Ca₂InN (space group Cmcm), temperature: 1000
functional: PET-MAD corrected by r2SCAN, by classical dynamics
mean linear thermal expansion coefficient from 300 to 1000 K by molecular dynamics with a DFT-corrected potential: 18.3 10⁻⁶/K